DFT results

Na(HF)2F·H2O (C2221) by r2SCAN+rVV10 → energy above competing phases 37 meV/atom
phosphorus sesquisulfide (R3m) by r2SCAN+rVV10 → calculated least direct gap 2.90 eV